Calculated properties

Hf3MoN4 in I4/mmm was studied in DFT-r2SCAN, where its formation energy per atom equals -1.49 eV atom⁻¹.
Within DFT-PBEsol, In2Al2GaSb4As in #44 is found to have a formation energy per atom of -0.11 eV atom⁻¹.
CdHg2ZnTe4 in Pm was studied in PET-OMAD-S+D3(BJ) (machine-learned potential), where its formation energy per atom equals -0.16 eV atom⁻¹.
Within TPSS, ZrVN2 in #174 (remark: doubtful: it includes the strain energy of another functional's geometry) is found to have a formation energy per atom of -1.21 eV atom⁻¹.
MgLu2SnO6 in R-3 was studied in DFT-HSE06 (remark: doubtful: it includes the strain energy of another functional's geometry), where its formation energy per atom equals -2.86 eV atom⁻¹.
Within RPA@r2SCAN, MgNi2Ga in P4/mmm is found to have a formation energy per atom of -0.30 eV atom⁻¹.
LaCN2Cl in #11 was studied in PET-OMAD-S (machine-learned potential), where its formation energy per atom equals -1.04 eV atom⁻¹.
CaCoS2O8 in #12 was studied in DFT-HSE06, where its formation energy per atom equals -1.91 eV atom⁻¹.
Within r2SCAN+rVV10, ordered WSe1.5Te0.5 in #44 is found to have a formation energy per atom of -0.46 eV atom⁻¹.
Within DFT-PBEsol, MoAu in #59 is found to have a formation energy per atom of 0.18 eV atom⁻¹.
Within r2SCAN+rVV10, Hf2TaReS4Se4 in C2/m is found to have a formation energy per atom of -1.13 eV atom⁻¹.
TiSnPtSe6 in P3m1 was studied in DFT-r2SCAN (remark: doubtful: it includes the strain energy of another functional's geometry), where its formation energy per atom equals -0.70 eV atom⁻¹.
CdZn3SeTe3 in #160 was studied in r2SCAN+rVV10 (remark: doubtful: it includes the strain energy of another functional's geometry), where its formation energy per atom equals -0.57 eV atom⁻¹.
Within DFT-r2SCAN, VZrCN in #109 is found to have a formation energy per atom of -1.06 eV atom⁻¹.
CsK3Au2BiSb in #6 was studied in r2SCAN+D4, where its formation energy per atom equals -0.52 eV atom⁻¹.
CsHBrI in Pm was studied in DFT (LDA) (remark: doubtful: it includes the strain energy of another functional's geometry), where its formation energy per atom equals -1.17 eV atom⁻¹.
Within r2SCAN+D3(BJ), SrCl2 in #62 is found to have a formation energy per atom of -2.91 eV atom⁻¹. In experiments on SrCl2 (cubic, Fm-3m), the formation enthalpy is -828.9 kJ/mol (298 K).
Mg4RhCu in #123 was studied in DFT (LDA), where its formation energy per atom equals -0.22 eV atom⁻¹.
Within r2SCAN+SOC, LaAg3Al2 in #191 is found to have a formation energy per atom of -0.28 eV atom⁻¹.
Within DFT-HSE06, NaKSeS in #156 is found to have a formation energy per atom of -0.88 eV atom⁻¹.
Within MACE-MPA-0 (machine-learned potential), Ag2O in P42/mnm is found to have a formation energy per atom of -0.04 eV atom⁻¹. In the lab, Ag2O (phase not stated) shows a formation enthalpy of -31 kJ/mol (from decomposition to the elements).
Within DFT-PBEsol, Ti2NbSn in P4/mmm is found to have a formation energy per atom of -0.34 eV atom⁻¹.
Within DFT-r2SCAN, LaPd2SbAs in #63 is found to have a formation energy per atom of -0.95 eV atom⁻¹.
Zr3S2Se4 in #164 was studied in r2SCAN+D3(BJ), where its formation energy per atom equals -1.68 eV atom⁻¹.